DFT results

compound  symmetry  system  theory  result
hexagonal AlPdY  -  -  r2SCAN  formation energy -0.90 eV atom⁻¹
TaCaLi$_3$O$_5$  P1, #1  -  r2SCAN  density 5.00 g cm⁻³; cohesive energy per atom 5.65 eV atom⁻¹
Pb2CrS2Br2  I4/mmm  -  HSE06  calculated VBM–CBM gap 1.44 eV
ZnInO$_4$B  C2/m, #12  -  HSE06  calculated minimum direct energy gap 4.20 eV
CaTeF$_6$  P1, #1  gap: HSE06, wavelength: 589, thickness: 500  r2SCAN+rVV10  calculated Kane energy at the minimum direct band gap 1.14 eV
CuNiLi$_5$Si$_2$  P3m1, #156  -  r2SCAN  density 3.19 g cm⁻³; energy relative to competing phases 71 meV/atom; cohesive energy per atom 3.11 eV atom⁻¹; DOS at the Fermi level 0.31 per eV per atom
SnHgCu$_2$S$_4$  I$\bar{4}$2m, #121  -  r2SCAN  net magnetization 0.00 μ_B/atom
AlSnSbO6  P312  -  HSE06  calculated minimum direct energy gap 3.22 eV; density 6.43 g cm⁻³
Sc$_2$BeS$_4$  Fd$\bar{3}$m, #227  temperature: 300, grain: 50  Boltzmann equation in PET-MAD, on a structure that the potential relaxed and DFT didn't  wave-like tunneling fraction of κ$_L$ at room temperature from the Boltzmann transport equation with a machine learning potential 2 %; MLIP-BTE ratio of four-phonon to total scattering for heat-conducting modes at room temperature 4 %; κ-weighted median phonon MFP (MLIP, BTE, 300 K) 56.0 nm; average lattice thermal conductivity at room temperature for a grain size of 50 nm (BTE, machine-learning potential) 5.61 W m⁻¹ K⁻¹
zirconium orthogermanate  Cmmm, #65  -  r2SCAN, of the electrons alone, at long wavelengths  optical refractive index 2.119; birefringence Δn 0.128
Al$_2$CuKTe$_4$  Ama2, #40  -  HSE06  calculated VBM–CBM gap 1.58 eV
Ag$_6$PdNa  Fm$\bar{3}$m, #225  -  r2SCAN  energy relative to competing phases 41 meV/atom; DOS at the Fermi level 0.26 per eV per atom